Q: What does a learned potential, harmonic, on a structure that the potential relaxed and DFT didn't give for calcium scandium oxide (CaSc2O4) (space group Pnma)?
A: The lowest Γ-point optical phonon frequency from a machine-learned potential (negative if imaginary) is 110 cm-1, the highest Γ-point phonon frequency without LO-TO splitting (machine-learning potential) is 711 cm-1, the phonon ω_min over cell-doubling q (ML potential, < 0 if imaginary) is 68 cm-1, the most negative phonon frequency (MLIP, 0 if no imaginary modes) is 0 cm-1, the highest phonon frequency from a machine-learned interatomic potential is 773 cm-1 and the first moment of the normalised phonon DOS from a machine-learned potential is 362 cm-1.

Task: estimate the PET-MAD, harmonic, on a structure that the potential relaxed and DFT didn't result for Nb4Si (space group P4/nbm).
Answer: lowest Γ-point optical phonon frequency from a machine-learned potential (negative if imaginary) 26 cm-1, highest Γ-point phonon frequency without LO-TO splitting (machine-learning potential) 450 cm-1, phonon ω_min over cell-doubling q (ML potential, < 0 if imaginary) 9 cm-1, most negative phonon frequency (MLIP, 0 if no imaginary modes) 0 cm-1, highest phonon frequency from a machine-learned interatomic potential 452 cm-1 and first moment of the normalised phonon DOS from a machine-learned potential 192 cm-1

Q: What does PET-MAD, harmonic, on a structure that the potential relaxed and DFT didn't give for La2ScNiPt2C4 (space group Pmm2)?
A: The lowest Γ-point optical phonon frequency from a machine-learned potential (negative if imaginary) is -65 cm-1, the highest Γ-point phonon frequency without LO-TO splitting (machine-learning potential) is 1521 cm-1, the phonon ω_min over cell-doubling q (ML potential, < 0 if imaginary) is -128 cm-1, the most negative phonon frequency (MLIP, 0 if no imaginary modes) is -128 cm-1 and the highest phonon frequency from a machine-learned interatomic potential is 1521 cm-1.

Task: estimate the PET-OMat, harmonic, on a structure that the potential relaxed and DFT didn't result for CaTa2Ni4 (space group P4/mmm).
Answer: lowest Γ-point optical phonon frequency from a machine-learned potential (negative if imaginary) 10 cm-1, highest Γ-point phonon frequency without LO-TO splitting (machine-learning potential) 248 cm-1, phonon ω_min over cell-doubling q (ML potential, < 0 if imaginary) -45 cm-1, most negative phonon frequency (MLIP, 0 if no imaginary modes) -45 cm-1 and highest phonon frequency from a machine-learned interatomic potential 259 cm-1

Task: estimate the PET-MAD, harmonic, on a structure that the potential relaxed and DFT didn't result for BaAuGaSe3 (space group C2/m).
Answer: lowest Γ-point optical phonon frequency from a machine-learned potential (negative if imaginary) 34 cm-1, highest Γ-point phonon frequency without LO-TO splitting (machine-learning potential) 260 cm-1, phonon ω_min over cell-doubling q (ML potential, < 0 if imaginary) 21 cm-1, most negative phonon frequency (MLIP, 0 if no imaginary modes) 0 cm-1, highest phonon frequency from a machine-learned interatomic potential 271 cm-1 and first moment of the normalised phonon DOS from a machine-learned potential 122 cm-1

Q: What does PET-MAD, harmonic, on a structure that the potential relaxed and DFT didn't give for SrScZrN3 (space group Imm2)?
A: The lowest Γ-point optical phonon frequency from a machine-learned potential (negative if imaginary) is 77 cm-1, the highest Γ-point phonon frequency without LO-TO splitting (machine-learning potential) is 656 cm-1, the phonon ω_min over cell-doubling q (ML potential, < 0 if imaginary) is 58 cm-1, the most negative phonon frequency (MLIP, 0 if no imaginary modes) is 0 cm-1, the highest phonon frequency from a machine-learned interatomic potential is 772 cm-1 and the first moment of the normalised phonon DOS from a machine-learned potential is 321 cm-1.

Task: estimate the PET-MAD, harmonic, on a structure that the potential relaxed and DFT didn't result for Ag2Zn2SiO5 (space group P-1).
Answer: lowest Γ-point optical phonon frequency from a machine-learned potential (negative if imaginary) -12 cm-1, highest Γ-point phonon frequency without LO-TO splitting (machine-learning potential) 1015 cm-1, phonon ω_min over cell-doubling q (ML potential, < 0 if imaginary) -11 cm-1, most negative phonon frequency (MLIP, 0 if no imaginary modes) -12 cm-1 and highest phonon frequency from a machine-learned interatomic potential 1015 cm-1

Task: estimate the PET-OMat, harmonic, on a structure that the potential relaxed and DFT didn't result for Ti4Si (space group C2/m).
Answer: lowest Γ-point optical phonon frequency from a machine-learned potential (negative if imaginary) -41 cm-1, highest Γ-point phonon frequency without LO-TO splitting (machine-learning potential) 434 cm-1, phonon ω_min over cell-doubling q (ML potential, < 0 if imaginary) -41 cm-1, most negative phonon frequency (MLIP, 0 if no imaginary modes) -41 cm-1 and highest phonon frequency from a machine-learned interatomic potential 434 cm-1

Q: What does a learned potential, harmonic, on a structure that the potential relaxed and DFT didn't give for K4(SeS)(CO3) (space group P3m1)?
A: The lowest Γ-point optical phonon frequency from a machine-learned potential (negative if imaginary) is 52 cm-1, the highest Γ-point phonon frequency without LO-TO splitting (machine-learning potential) is 1446 cm-1, the phonon ω_min over cell-doubling q (ML potential, < 0 if imaginary) is 27 cm-1, the most negative phonon frequency (MLIP, 0 if no imaginary modes) is 0 cm-1, the highest phonon frequency from a machine-learned interatomic potential is 1504 cm-1 and the first moment of the normalised phonon DOS from a machine-learned potential is 320 cm-1.

Q: What does PET-OMat, harmonic, on a structure that the potential relaxed and DFT didn't give for BaPbCr2O5 (space group P2)?
A: The lowest Γ-point optical phonon frequency from a machine-learned potential (negative if imaginary) is 12 cm-1, the highest Γ-point phonon frequency without LO-TO splitting (machine-learning potential) is 610 cm-1, the phonon ω_min over cell-doubling q (ML potential, < 0 if imaginary) is 5 cm-1, the most negative phonon frequency (MLIP, 0 if no imaginary modes) is 0 cm-1, the highest phonon frequency from a machine-learned interatomic potential is 623 cm-1 and the first moment of the normalised phonon DOS from a machine-learned potential is 315 cm-1.

Q: What does PET-OMat, harmonic, on a structure that the potential relaxed and DFT didn't give for Cu3GaO3 (space group P1)?
A: The lowest Γ-point optical phonon frequency from a machine-learned potential (negative if imaginary) is 10 cm-1, the highest Γ-point phonon frequency without LO-TO splitting (machine-learning potential) is 716 cm-1, the phonon ω_min over cell-doubling q (ML potential, < 0 if imaginary) is -45 cm-1, the most negative phonon frequency (MLIP, 0 if no imaginary modes) is -45 cm-1 and the highest phonon frequency from a machine-learned interatomic potential is 716 cm-1.

Q: What does PET-MAD, harmonic, on a structure that the potential relaxed and DFT didn't give for BiPtAlSe4 (space group Pnma)?
A: The lowest Γ-point optical phonon frequency from a machine-learned potential (negative if imaginary) is 22 cm-1, the highest Γ-point phonon frequency without LO-TO splitting (machine-learning potential) is 402 cm-1, the phonon ω_min over cell-doubling q (ML potential, < 0 if imaginary) is 12 cm-1, the most negative phonon frequency (MLIP, 0 if no imaginary modes) is 0 cm-1, the highest phonon frequency from a machine-learned interatomic potential is 402 cm-1 and the first moment of the normalised phonon DOS from a machine-learned potential is 159 cm-1.

Task: estimate the PET-MAD, harmonic, on a structure that the potential relaxed and DFT didn't result for MgRu2Te5 (space group Pmn21).
Answer: lowest Γ-point optical phonon frequency from a machine-learned potential (negative if imaginary) 7 cm-1, highest Γ-point phonon frequency without LO-TO splitting (machine-learning potential) 292 cm-1, phonon ω_min over cell-doubling q (ML potential, < 0 if imaginary) 3 cm-1, most negative phonon frequency (MLIP, 0 if no imaginary modes) 0 cm-1, highest phonon frequency from a machine-learned interatomic potential 323 cm-1 and first moment of the normalised phonon DOS from a machine-learned potential 149 cm-1

Task: estimate the PET-MAD, harmonic, on a structure that the potential relaxed and DFT didn't result for TaNF2 (space group P21/c).
Answer: lowest Γ-point optical phonon frequency from a machine-learned potential (negative if imaginary) 94 cm-1, highest Γ-point phonon frequency without LO-TO splitting (machine-learning potential) 848 cm-1, phonon ω_min over cell-doubling q (ML potential, < 0 if imaginary) 14 cm-1, most negative phonon frequency (MLIP, 0 if no imaginary modes) 0 cm-1, highest phonon frequency from a machine-learned interatomic potential 858 cm-1 and first moment of the normalised phonon DOS from a machine-learned potential 351 cm-1

Task: estimate the PET-MAD, harmonic, on a structure that the potential relaxed and DFT didn't result for LaYMgO4 (space group Pnma).
Answer: lowest Γ-point optical phonon frequency from a machine-learned potential (negative if imaginary) 59 cm-1, highest Γ-point phonon frequency without LO-TO splitting (machine-learning potential) 616 cm-1, phonon ω_min over cell-doubling q (ML potential, < 0 if imaginary) 41 cm-1, most negative phonon frequency (MLIP, 0 if no imaginary modes) 0 cm-1, highest phonon frequency from a machine-learned interatomic potential 667 cm-1 and first moment of the normalised phonon DOS from a machine-learned potential 304 cm-1

Task: estimate the PET-OMat, harmonic, on a structure that the potential relaxed and DFT didn't result for Y3MgSn2 (space group Immm).
Answer: lowest Γ-point optical phonon frequency from a machine-learned potential (negative if imaginary) 69 cm-1, highest Γ-point phonon frequency without LO-TO splitting (machine-learning potential) 255 cm-1, phonon ω_min over cell-doubling q (ML potential, < 0 if imaginary) 39 cm-1, most negative phonon frequency (MLIP, 0 if no imaginary modes) 0 cm-1, highest phonon frequency from a machine-learned interatomic potential 260 cm-1 and first moment of the normalised phonon DOS from a machine-learned potential 127 cm-1

Q: What does PET-MAD, harmonic, on a structure that the potential relaxed and DFT didn't give for BiCu(CO3)2 (space group P21)?
A: The lowest Γ-point optical phonon frequency from a machine-learned potential (negative if imaginary) is 50 cm-1, the highest Γ-point phonon frequency without LO-TO splitting (machine-learning potential) is 1539 cm-1, the phonon ω_min over cell-doubling q (ML potential, < 0 if imaginary) is 23 cm-1, the most negative phonon frequency (MLIP, 0 if no imaginary modes) is 0 cm-1, the highest phonon frequency from a machine-learned interatomic potential is 1553 cm-1 and the first moment of the normalised phonon DOS from a machine-learned potential is 528 cm-1.

Task: estimate the PET-MAD, harmonic, on a structure that the potential relaxed and DFT didn't result for Sr2ZnSiS5 (space group Pbca).
Answer: lowest Γ-point optical phonon frequency from a machine-learned potential (negative if imaginary) 49 cm-1, highest Γ-point phonon frequency without LO-TO splitting (machine-learning potential) 539 cm-1, phonon ω_min over cell-doubling q (ML potential, < 0 if imaginary) 48 cm-1, most negative phonon frequency (MLIP, 0 if no imaginary modes) 0 cm-1, highest phonon frequency from a machine-learned interatomic potential 539 cm-1 and first moment of the normalised phonon DOS from a machine-learned potential 215 cm-1

Q: What does PET-OMat, harmonic, on a structure that the potential relaxed and DFT didn't give for Ti2NbAl2 (space group P21/m)?
A: The lowest Γ-point optical phonon frequency from a machine-learned potential (negative if imaginary) is 18 cm-1, the highest Γ-point phonon frequency without LO-TO splitting (machine-learning potential) is 346 cm-1, the phonon ω_min over cell-doubling q (ML potential, < 0 if imaginary) is 8 cm-1, the most negative phonon frequency (MLIP, 0 if no imaginary modes) is 0 cm-1, the highest phonon frequency from a machine-learned interatomic potential is 359 cm-1 and the first moment of the normalised phonon DOS from a machine-learned potential is 218 cm-1.

Task: estimate the PET-OMat, harmonic, on a structure that the potential relaxed and DFT didn't result for CuZn2O3 (space group P42/mmc).
Answer: lowest Γ-point optical phonon frequency from a machine-learned potential (negative if imaginary) 37 cm-1, highest Γ-point phonon frequency without LO-TO splitting (machine-learning potential) 554 cm-1, phonon ω_min over cell-doubling q (ML potential, < 0 if imaginary) 16 cm-1, most negative phonon frequency (MLIP, 0 if no imaginary modes) 0 cm-1, highest phonon frequency from a machine-learned interatomic potential 554 cm-1 and first moment of the normalised phonon DOS from a machine-learned potential 295 cm-1

Task: estimate the PET-MAD, harmonic, on a structure that the potential relaxed and DFT didn't result for Ga3TiO6 (space group C2/m).
Answer: lowest Γ-point optical phonon frequency from a machine-learned potential (negative if imaginary) 48 cm-1, highest Γ-point phonon frequency without LO-TO splitting (machine-learning potential) 790 cm-1, phonon ω_min over cell-doubling q (ML potential, < 0 if imaginary) 27 cm-1, most negative phonon frequency (MLIP, 0 if no imaginary modes) 0 cm-1, highest phonon frequency from a machine-learned interatomic potential 810 cm-1 and first moment of the normalised phonon DOS from a machine-learned potential 374 cm-1

Q: What does PET-MAD, harmonic, on a structure that the potential relaxed and DFT didn't give for NiIn2Sb3 (space group P2)?
A: The lowest Γ-point optical phonon frequency from a machine-learned potential (negative if imaginary) is 12 cm-1, the highest Γ-point phonon frequency without LO-TO splitting (machine-learning potential) is 261 cm-1, the phonon ω_min over cell-doubling q (ML potential, < 0 if imaginary) is 7 cm-1, the most negative phonon frequency (MLIP, 0 if no imaginary modes) is 0 cm-1, the highest phonon frequency from a machine-learned interatomic potential is 263 cm-1 and the first moment of the normalised phonon DOS from a machine-learned potential is 125 cm-1.

Q: What does PET-MAD, harmonic, on a structure that the potential relaxed and DFT didn't give for Ni3Ga2Ge (space group P-6m2)?
A: The lowest Γ-point optical phonon frequency from a machine-learned potential (negative if imaginary) is 97 cm-1, the highest Γ-point phonon frequency without LO-TO splitting (machine-learning potential) is 329 cm-1, the phonon ω_min over cell-doubling q (ML potential, < 0 if imaginary) is 70 cm-1, the most negative phonon frequency (MLIP, 0 if no imaginary modes) is 0 cm-1, the highest phonon frequency from a machine-learned interatomic potential is 352 cm-1 and the first moment of the normalised phonon DOS from a machine-learned potential is 173 cm-1.

Task: estimate the PET-MAD, harmonic, on a structure that the potential relaxed and DFT didn't result for Na3Os5Pb2 (space group P-3m1).
Answer: lowest Γ-point optical phonon frequency from a machine-learned potential (negative if imaginary) -21 cm-1, highest Γ-point phonon frequency without LO-TO splitting (machine-learning potential) 214 cm-1, phonon ω_min over cell-doubling q (ML potential, < 0 if imaginary) -30 cm-1, most negative phonon frequency (MLIP, 0 if no imaginary modes) -30 cm-1 and highest phonon frequency from a machine-learned interatomic potential 215 cm-1

Q: What does PET-MAD, harmonic, on a structure that the potential relaxed and DFT didn't give for CdGaAsO (space group P-3)?
A: The lowest Γ-point optical phonon frequency from a machine-learned potential (negative if imaginary) is 31 cm-1, the highest Γ-point phonon frequency without LO-TO splitting (machine-learning potential) is 734 cm-1, the phonon ω_min over cell-doubling q (ML potential, < 0 if imaginary) is 15 cm-1, the most negative phonon frequency (MLIP, 0 if no imaginary modes) is 0 cm-1, the highest phonon frequency from a machine-learned interatomic potential is 736 cm-1 and the first moment of the normalised phonon DOS from a machine-learned potential is 230 cm-1.

Task: estimate the PET-OMat, harmonic, on a structure that the potential relaxed and DFT didn't result for CuAuO(SeO3) (space group P-1).
Answer: lowest Γ-point optical phonon frequency from a machine-learned potential (negative if imaginary) 46 cm-1, highest Γ-point phonon frequency without LO-TO splitting (machine-learning potential) 782 cm-1, phonon ω_min over cell-doubling q (ML potential, < 0 if imaginary) 20 cm-1, most negative phonon frequency (MLIP, 0 if no imaginary modes) 0 cm-1, highest phonon frequency from a machine-learned interatomic potential 787 cm-1 and first moment of the normalised phonon DOS from a machine-learned potential 304 cm-1

Q: What does PET-MAD, harmonic, on a structure that the potential relaxed and DFT didn't give for GeTeSe (space group P21/c)?
A: The lowest Γ-point optical phonon frequency from a machine-learned potential (negative if imaginary) is 37 cm-1, the highest Γ-point phonon frequency without LO-TO splitting (machine-learning potential) is 279 cm-1, the phonon ω_min over cell-doubling q (ML potential, < 0 if imaginary) is 13 cm-1, the most negative phonon frequency (MLIP, 0 if no imaginary modes) is 0 cm-1, the highest phonon frequency from a machine-learned interatomic potential is 288 cm-1 and the first moment of the normalised phonon DOS from a machine-learned potential is 140 cm-1.

Q: What does PET-MAD, harmonic, on a structure that the potential relaxed and DFT didn't give for ZrAsF (space group P4/nmm)?
A: The lowest Γ-point optical phonon frequency from a machine-learned potential (negative if imaginary) is 112 cm-1, the highest Γ-point phonon frequency without LO-TO splitting (machine-learning potential) is 342 cm-1, the phonon ω_min over cell-doubling q (ML potential, < 0 if imaginary) is 47 cm-1, the most negative phonon frequency (MLIP, 0 if no imaginary modes) is 0 cm-1, the highest phonon frequency from a machine-learned interatomic potential is 363 cm-1 and the first moment of the normalised phonon DOS from a machine-learned potential is 203 cm-1.

Task: estimate the PET-MAD, harmonic, on a structure that the potential relaxed and DFT didn't result for Cu2HgSn2O4 (space group Pm).
Answer: lowest Γ-point optical phonon frequency from a machine-learned potential (negative if imaginary) -7 cm-1, highest Γ-point phonon frequency without LO-TO splitting (machine-learning potential) 744 cm-1, phonon ω_min over cell-doubling q (ML potential, < 0 if imaginary) -46 cm-1, most negative phonon frequency (MLIP, 0 if no imaginary modes) -46 cm-1 and highest phonon frequency from a machine-learned interatomic potential 756 cm-1